| Formula | System | Method | Result |
|---|---|---|---|
| rock salt ZnO with Sn on 2.08% of the cation sites and compensating vacancies on 2.08% of the cation sites | stress-free, one quasi-random Zn46SnO48 cell | r2SCAN+rVV10 | Q_Bader(Zn), mean 1.34 e; Q_Bader(Sn), mean 2.51 e; Q_Bader(O), mean -1.33 e |
| layered hexagonal (held flat) Zn0.67Mg0.33O with Sc on 4.17% of the cation sites and compensating vacancies on 2.08% of the cation sites | stress-free, one quasi-random Zn29Mg16Sc2O48 cell | r2SCAN+rVV10 | Q_Bader(Zn), mean 1.30 e; Q_Bader(Mg), mean 1.74 e; Q_Bader(Sc), mean 2.05 e; Q_Bader(O), mean -1.45 e |